{"formula": "trigonal SrCd2P2", "sg": "#164", "xc": "SevenNet-0 (machine-learned potential)", "lowest ω_opt(Γ) (< 0 if imaginary) [1/cm]": 67.72}
{"formula": "monoclinic SnGeSiN4", "sg": "#11", "xc": "LDA", "computed E_gap [eV]": 1.88}
{"formula": "orthorhombic GeC2O6", "sg": "#21", "xc": "r2SCAN", "electron effective mass m* [m_e]": 0.70}
{"formula": "monoclinic CdBeSSe", "sg": "#8", "xc": "PET-OMat-S (machine-learned potential)", "G_Hill [GPa]": 27.99, "E_VRH [GPa]": 72.79, "Hill-averaged Poisson ratio": 0.300, "longitudinal acoustic velocity (polycrystalline average) [km s⁻¹]": 4.654, "S-wave velocity of the polycrystalline material [km s⁻¹]": 2.487, "θD from the mean sound velocity [K]": 298.2}
{"formula": "tetragonal AlBN2", "sg": "#115", "case": "ε_biax = -2.4% in the (001) plane", "xc": "LDA (VWN)", "remark": "doubtful", "mh* (harmonic average over directions) [m_e]": 0.848}
{"formula": "Ti2Pd2AlP", "sg": "R3m", "xc": "PET-OMat-S (machine-learned potential)", "B0 [GPa]": 136}
{"formula": "cubic Sn3Bi2", "sg": "#224", "case": "[111] axis strained uniaxially by +1.5%", "xc": "MACE-MPA-0 (machine-learned potential)", "atomic volume [Å³ per atom]": 39.5}
{"formula": "HfPtS4", "case": "2D slab, biaxial in-plane strain ε = +1.5%", "xc": "PBEsol", "total energy per atom referenced to zero strain [meV per atom]": 3.675, "average in-plane stress (tensile positive) [N/m]": 1.209}